Q: What does DFT-r2SCAN give for the (011) surface of Sr2VO4Cl in Pbcm (ending in O over Cl)?
A: The energy of filled surface states above the top of the valence band is 0.47 eV, the onset of empty surface states below the bulk CB edge is 0.16 eV and the direction-averaged surface stress (tensile positive) is 1.2 N/m.

Q: What does DFT-r2SCAN give for the (010) surface plane of monoclinic Sr2CdWO6 (top layer O, then O)?
A: The energy of filled surface states above the top of the valence band is 0.42 eV, the onset of empty surface states below the bulk CB edge is 0.58 eV and the direction-averaged surface stress (tensile positive) is 0.2 N/m.